Computed values

Calculations on an O atom (bonded to 2 Ga and 1 Zn; 3.52 Å from the defect) at an O vacancy (charge +2; the missing O was bonded to 1 In and 3 Ga; nearest metals In at 2.0 Å, Ga at 2.3 Å, Ga at 2.3 Å, Ga at 2.6 Å and Ga at 3.4 Å) in amorphous In-Ga-Zn-O (In:Ga:Zn = 1:2:1) with HSE06 on r²SCAN geometries (remark: such values missed their lab check; a learned potential made the glass; includes a lasting rearrangement of the glass) yield a quadrupole coupling C_Q of ¹⁷O of 5.61 MHz.